Formula & Symmetry & System & Method & Lowest zone-center optical phonon frequency (negative if imaginary) [cm-1] \\
\hline
RhSn$_2$ & Fm$\bar{3}$m & +2% (001) biaxial strain, out-of-plane dimension fixed & DFT-HSE06 & 126.8 \\
CdSc2S4 & P-42m & - & DFT-HSE06 & 73.73 \\